Computed values

amorphous SiO₂ with 4.1×10¹⁴ OH/cm², reaction O-H* + SiH3(NEt2) → O-SiH3* + HNEt2 (first ligand exchange), slab model with a 1.45 nm² lateral cell / rev-vdW-DF2//r2SCAN+rVV10 (remark: r2SCAN+rVV10 missed its lab check on barriers; one patch of a glass that a learned potential made) / activation energy from an intermediate: 0.37 eV / TS energy vs. separated reactants: -0.78 eV / reverse activation energy from the adsorbed products: 0.36 eV / overall activation energy, largest rise from any state to a later one, with desorption included: 0.51 eV
amorphous In-Ga-O with In:Ga = 1:2, H atom (of a hydroxyl; nearest O at 0.980 and 1.88 Å; its O has In at 2.13 Å (which has 6 O), In at 2.17 Å (6 O)) at interstitial H (charge +1; as a hydroxyl; nearest metals Ga at 2.4 Å, In at 2.5 Å, Ga at 2.6 Å, In at 2.7 Å and Ga at 2.8 Å) / DFT (r2SCAN) (remark: such values missed their lab check, which had only other elements; a learned potential made the glass) / ²H quadrupolar coupling constant (C_Q): 0.244 MHz / quadrupolar asymmetry parameter ηQ: 0.08
Ir / r2SCAN + Boltzmann transport with electron-phonon scattering / ρph(295 K): 4.66 μΩ·cm / carrier mean free path of the electrons at 295 K, as the ρλ product over the electron-phonon resistivity: 8.01 nm
gaseous Sn(OMe)3⁺, cation of: trimethoxotin / ωB97M-V//ωB97X-D3(BJ) / ground-state spin multiplicity (2S + 1): 1